Simulation summary

DFT (PBEsol) gives wurtzite AlN with Y on 8.33% of the cation sites ((0001) film at -3% biaxial strain, one quasi-random Al44Y4N48 cell) (remark: not checked against measurements) a lattice parameter a of 3.079 angstrom and a c-axis length of 5.135 angstrom.
DFT (PBEsol) gives Zr substituting for Al at the Σ9 (221)[1-10] symmetric tilt grain boundary in CsCl-type NiAl (one Zr atom per 0.25 nm² of boundary, pulled along its normal at 0 K with the lateral lattice held, 56-site bicrystal 4.0 Å across at its narrowest with boundaries 14 Å apart) (remark: not checked against measurements; a lower structure of the boundary may exist; too small to tell from the scatter between runs) a change in ideal tensile strength (ITS) with respect to the undoped grain boundary of -1.4 %.